* α-cristobalite SiO2(101) with 4.9 single silanols per nm², band of the O-H stretch of weakly hydrogen-bonded OH bonded to Si (one mode per cell) at the reacting site after the step O-Ru(C5H5)(CO)2* + H2O → O-Ru(OH)(CO)2* + CpH (earlier: RuCpEt(CO)2 binds at O-H and loses Et as C2H6), 1.6 nm² cell: r²SCAN+rVV10 (remark: the product may have lower forms) ⟨d⟩ of the stretching bonds 0.968 Å, longitudinal interatomic force constant (Cartesian IFC) of the bond 47.3 eV/Å², H···O H-bond distance 2.41 Å
* amorphous InGaZnO4 slab bearing 6.9 OH per square nanometer of surface, band of the Si-O stretch of O bonded to Ga and Si (mixed with the Ga-O stretch of O bonded to Ga and Si; one mode per cell) at the reacting site before the step O-SiH3* + H2O → O-SiH2(OH)* + H2 (earlier: SiH3(NiPr2) binds at O-H and loses NiPr2 as HNiPr2), 1.2 nm² cell: r²SCAN+rVV10 (remark: one small patch, and a learned potential made the glass) ⟨d⟩ of the stretching bonds 1.620 Å, longitudinal interatomic force constant (Cartesian IFC) of the bond 28.8 eV/Å², band composition (share of the assigned motion) 59 %
* hydroxylated α-Al2O3(0001) surface with 15.3 bridging OH groups per nm², band of the symmetric Si-C stretch of CH3 bonded to Si (one mode per cell) at the reacting site after the step O-H* + SiMe3Cl → O-SiMe3* + HCl, 1.4 nm² cell: rev-vdW-DF2 (remark: the product may have lower forms) ⟨d⟩ of the stretching bonds 1.894 Å
* Ru(0001) with a (2×2) O adlayer at quarter-monolayer coverage in hcp hollows, band of the C-H stretch of CH3 bonded to N (the 3rd highest in wavenumber of 3 such; one mode per cell) at the reacting site after the step Ti(NMe2)4 → Ti(NMe2)3* + NMe2*, 1.0 nm² cell: r²SCAN+rVV10 (remark: the product may have lower forms) ⟨d⟩ of the stretching bonds 1.126 Å, longitudinal interatomic force constant (Cartesian IFC) of the bond 20.5 eV/Å²
* (0001) face of beta-Si3N4 carrying 6.0 NH2 sites and 6.0 NH sites per nm², band of the Si-N stretch of NH bonded to Ru and Si (one mode per cell) at the reacting site after the step N-H* + Ru(EtCp)(dmpd) → N-Ru(EtCp)* + Hdmpd (dmpd = 2,4-dimethylpentadienyl), 1.5 nm² cell: rev-vdW-DF2 (remark: the product may have lower forms) ⟨d⟩ of the stretching bonds 1.715 Å
* clean (0001) facet of hexagonal La2O3, band of the antisymmetric Mo-O stretch of O bonded to La and Mo (2 modes per cell) at the reacting site after the step MoO2Cl2 → MoO2Cl* + Cl*, 1.2 nm² cell: DFT-PBEsol (remark: the product may have lower forms) ⟨d⟩ of the stretching bonds 1.770 Å
* pristine Ir(111), band of the Ir-O stretch of O bonded to Ir and Mo (one mode per cell) at the reacting site after the step MoO2Cl* → MoO2* + Cl* (earlier: MoO2Cl2 dissociates at its bond to Cl), 1.0 nm² cell: rev-vdW-DF2 (remark: the product may have lower forms) ⟨d⟩ of the stretching bonds 2.132 Å
* pristine Mo(110), band of the Mo-O stretch of O bonded to C and three Mo (the higher in wavenumber of 2 such; one mode per cell) at the reacting site before the step OMe* → H2C=O* + H* (earlier: OMe is adsorbed alone), 1.1 nm² cell: r²SCAN+rVV10 ⟨d⟩ of the stretching bonds 2.132 Å, longitudinal interatomic force constant (Cartesian IFC) of the bond 7.9 eV/Å², band composition (share of the assigned motion) 79 %
* HfO2(-111) (monoclinic, hydroxylated, terminal OH 2.3/nm², bridging OH 2.3/nm²), band of the Si-O stretch of O bonded to three Hf and Si (one mode per cell) at the reacting site after the step O-H* + SiCl4 → O-SiCl3* + HCl, 1.3 nm² cell: DFT-PBEsol (remark: the product may have lower forms) ⟨d⟩ of the stretching bonds 1.815 Å
* Si(100)-(2×1), with one OH and one H on each dimer, and every OH on the same side of the row, band of the antisymmetric Mo-O stretch of O bonded to Mo (one mode per cell) at the reacting site after the step O-H* + O-MoO2Cl* → (O)2MoO2* + HCl (earlier: MoO2Cl2 binds at O-H and loses Cl as HCl), 1.2 nm² cell: r²SCAN+rVV10 (remark: the product may have lower forms) ⟨d⟩ of the stretching bonds 1.699 Å, longitudinal interatomic force constant (Cartesian IFC) of the bond 45.9 eV/Å²
* bare InP(110), band of the symmetric Mo-O stretch of O bonded to In and Mo (one mode per cell) at the reacting site after the step MoO2Cl2 → MoO2Cl* + Cl*, 1.5 nm² cell: r²SCAN+rVV10 (remark: the product may have lower forms) ⟨d⟩ of the stretching bonds 1.722 Å, longitudinal interatomic force constant (Cartesian IFC) of the bond 39.3 eV/Å²